{"formula": "cubic Ir2Ti", "sg": "No. 227", "xc": "PET-MAD-S 1.6 (machine-learned potential)", "remark": "without LO-TO splitting", "highest Γ-point phonon frequency [1/cm]": 307}
{"formula": "cubic Co7Mn", "sg": "No. 229", "xc": "HSE06", "min. optical phonon freq. at Γ (imag. as negative) [1/cm]": 151.6}